Sc3PtIn2 (Cmmm, no. 65) | r²SCAN | electrons per atom (filled shells, In 5p) 2.5 | band centre from the Fermi level (filled shells, In 5p) -2.70 eV
LaRh2GeSb (P4/nmm, no. 129) | r²SCAN | elastic constant (C11) 198 GPa | elastic constant (C12) 82.2 GPa | elastic constant (C13) 108 GPa | elastic constant (C33) 194 GPa | elastic constant (C44) 57.1 GPa | elastic constant (C66) 25.5 GPa
Ta5Mo4Cr (P4/mmm, no. 123) | r²SCAN | volume 16 Å³ per atom
zirconium(IV) sulfide (ZrS2) (P6_3mc, no. 186) | r2SCAN+rVV10 | electron density of states mass 3.9 m_e | effective density of conduction states at 300 K 2e+20 per cm³ | distance to the next conduction band 0.00 eV | hole mass 0.89 m_e | hole density of states mass 3.1 m_e | effective density of valence states at 300 K 1.4e+20 per cm³